Calculated properties

Formula	Case	Method	Mean anion–cation relative displacement [angstrom]	Effective charge of an anion over its travel [e]
wurtzite Al0.67Sc0.33N with Si on 8.33% of the cation sites and C on 8.33% of the anion sites	stress-free, one quasi-random Al28Sc16Si4C4N44 cell, uniform polarization reversal through the layered hexagonal structure	r²SCAN+rVV10	1.013	-3.10
polar orthorhombic (Pca21) HfO2 with In on 6.25% of the cation sites and compensating vacancies on 1.56% of the O sites	(001) film at 0% biaxial strain, one quasi-random Hf30In2O63 cell, uniform polarization reversal with oxygen crossing the cation planes, through Pbcm	r²SCAN+rVV10	0.707	-2.04
Zn-doped polar orthorhombic ZrO2 (Pca2₁) with Zn on 3.12% of cation sites and charge-compensating vacancies on 1.56% of O sites	(001) film at +2% biaxial strain, one quasi-random Zr31ZnO63 cell, uniform polarization reversal with oxygen crossing the cation planes, through Pbcm	r²SCAN+rVV10	0.751	-2.05
Dy-doped wurtzite GaN with Dy on 4.17% of cation sites	stress-free, one quasi-random Ga46Dy2N48 cell, uniform polarization reversal through the layered hexagonal structure	r²SCAN+rVV10	1.274	-2.97
wurtzite GaN co-doped with Li (4.17% of cation sites) and Nb (4.17% of cation sites)	stress-free, one quasi-random Ga44Li2Nb2N48 cell, uniform polarization reversal through the layered hexagonal structure	r²SCAN+rVV10	1.264	-2.98
polar orthorhombic (Pca21) ZrO2 with Ce on 12.5% of the cation sites	(111) film at +2% biaxial strain, one quasi-random Zr28Ce4O64 cell, uniform polarization reversal through the tetragonal structure	r²SCAN+rVV10	0.477	-1.94
La-doped polar orthorhombic Hf0.75Zr0.25O2 (Pca2₁) with La on 6.25% of cation sites and charge-compensating vacancies on 1.56% of O sites	stress-free, one quasi-random Hf23Zr7La2O63 cell, uniform polarization reversal with oxygen crossing the cation planes, through Pbcm	r²SCAN+rVV10	0.695	-2.04
Gd-doped polar orthorhombic HfO2 (Pca2₁) with Gd on 6.25% of cation sites and charge-compensating vacancies on 1.56% of O sites	(001) film at 0% biaxial strain, one quasi-random Hf30Gd2O63 cell, uniform polarization reversal with the polar and spacer layers swapping roles	r²SCAN+rVV10	0.542	-1.95
hexagonal wurtzite AlN with a cation-site Si fraction of 2.08% and an anion-site C fraction of 2.08%	stress-free, one quasi-random Al47SiCN47 cell, uniform polarization reversal through the layered hexagonal structure	r²SCAN+rVV10	1.177	-2.99
polar orthorhombic (Pca21) Hf0.25Zr0.75O2 with Si on 3.12% of the cation sites	stress-free, one quasi-random Zr24Hf7SiO64 cell, uniform polarization reversal with the polar and spacer layers swapping roles	r²SCAN+rVV10	0.516	-1.95
polar orthorhombic (Pca21) Hf0.5Zr0.5O2 with Ti on 12.5% of the cation sites	(001) film at -2% biaxial strain, one quasi-random Hf14Zr14Ti4O64 cell, uniform polarization reversal with the polar and spacer layers swapping roles	r²SCAN+rVV10	0.613	-2.04
polar orthorhombic (Pca21) Hf0.75Zr0.25O2 with Ge on 3.12% of the cation sites	stress-free, one quasi-random Hf23Zr8GeO64 cell, uniform polarization reversal with oxygen crossing the cation planes, through Pbcm	r²SCAN+rVV10	0.731	-2.05
polar orthorhombic (Pca21) Hf0.5Zr0.5O2 with Sr on 6.25% of the cation sites and compensating vacancies on 3.12% of the O sites	(001) film at 0% biaxial strain, one quasi-random Hf15Zr15Sr2O62 cell, uniform polarization reversal with oxygen crossing the cation planes, through Pbcm	r²SCAN+rVV10	0.680	-2.01
o-HfO2 (Pca21) with 6.25 cation % Sr filled layer by layer into adjacent cation planes stacked along [001] and compensating vacancies at 3.12% of the O positions	stress-free, Hf30Sr2O62 cell, uniform polarization reversal with oxygen crossing the cation planes, through Pbcm	r²SCAN+rVV10	0.641	-2.02
polar orthorhombic (Pca21) Hf0.5Zr0.5O2 with Ce on 12.5% of the cation sites	(111) film at +2% biaxial strain, one quasi-random Hf14Zr14Ce4O64 cell, uniform polarization reversal with the polar and spacer layers swapping roles	r²SCAN+rVV10	0.496	-1.93